Computed values

Calculations on MoGa3 (#136) with HSE06 yield a theoretical widest DOS gap near the Fermi level EF of 0.504 eV and a theoretical HOMO-LUMO energy gap ΔEHL of 0.504 eV.